DFT results

compound; system; theory; remark; binding energy of the Ta 4f7/2 photoemission line (zero at the Fermi level, calibrated using one measured line) [eV]
clean (100) facet of the cubic polymorph of TaN (distorted structure); "surface Ta atom (bonded to 5 N, and to In of the adsorbate; 0.6 Å below the adsorbate-free surface's top heavy atom) beside reacted InMe3 (split into CH3In (on Ta) and 2 × CH3 (on Ta)), θ = 0.65 nm⁻²"; r²SCAN ΔSCF on r²SCAN+rVV10 geometries; "its lab check passed, but had no case like this; the thin slab distorts; the surface is metastable, as it has a lower form; the slab is probably too thin, so it may be 0.4 eV off; its calibration, in a metal, may not carry over; other products may be lower"; 23.77